## La2(CN2)3 [C2/m, #12]
hybrid DFT (HSE06) results
volume: 15.0 Å³ per atom

## RbGaPo2 [C2/c, #15]
hybrid DFT (HSE06) results
volume: 42.5 Å³ per atom

## Mg3S8 [R-3]
r2SCAN+rVV10 results
volume: 20.0 Å³ per atom

## La3Cu3Sn2Se2 [I2_13, #199]
DFT (r2SCAN) results
density: 7.21 g/cm³
energy above competing phases: 216 meV/atom
cohesive energy: 4.43 eV/atom

## Li2MoO4 [R-3]
hybrid DFT (HSE06) results
calculated least direct gap: 6.00 eV

## Ba2Ca(BO3)2 [C2/m, #12]
hybrid DFT (HSE06) results
calculated least direct gap: 6.37 eV

## Mg2In12Sn10PTe23(103) [Imm2, #44]
RPBE results
remark: relaxed again to a volume 8% larger than its try's
adsorption energy of H by RPBE: -0.03 eV
adsorption energy of OH by RPBE: 0.26 eV
adsorption energy of H less that of OH by RPBE: -0.29 eV

## Pb2Te3 [C2/c, #15], H interstitial defect
r2SCAN+rVV10, against HSE06's band edges results
formation energy of interstitial H⁺ at the valence-band top: 1.04 eV

## Sc3Sb2N2 [R-3m]
DFT (r2SCAN) results
calculated band gap: 0.00 eV

## LiBiO3 [R-3]
DFT (r2SCAN) results
volume: 12.4 Å³ per atom

## MgB2C2(001) [Cmce, #64]
DFT (r2SCAN) results
remark: on (001), C next to Mg, H to C
energy of CH4's fragments side by side in r2SCAN: -1.08 eV

## CaAl2Si2As2 [R-3m, #166]
HSE06+D3 results
calculated band gap: 0.63 eV

## Ba2O(01-11) [P-3m1, #164]
r2SCAN+rVV10 results
surface energy: 0.35 J/m²

## CuCd2GaS4 [P2, #3], start: HSE06
G0W0 from HSE06 results
least direct gap by G0W0 from HSE06: 1.31 eV
excess of the least direct gap over the band gap by G0W0 from HSE06: 0.00 eV

## Cu3Te2 [P2_1/m, #11]
DFT (r2SCAN) results
shear modulus: 15 GPa
Young's modulus: 41 GPa

## Ni15Zn12Al2As2 [R-3m, #166]
DFT (r2SCAN) results
energy above competing phases: 34 meV/atom
states at Fermi level: 0.44 per eV per atom